First-principles data

crystal	system	method	remark	net Cu deposition per ALD cycle at 100 °C [atoms/nm²]	net Cu deposition per ALD cycle at 200 °C [atoms/nm²]
thermal ALD of Cu on Cu(111) from Cu(dmap)2, then H2	doses: 10 Pa for 2 s then 100 Pa for 10 s, with 5 s purges, dmap: 1-dimethylamino-2-propoxide	a mean-field microkinetic model on r2SCAN+rVV10//rev-vdW-DF2 (worse than guessing on published processes)	this model missed its lab check; the precursor already loosens a ligand as it lands; the model has no sink for the precursor's carbon, so any that stays limits growth; unlimited, CVD-like growth from an endless supply of gas	330	5500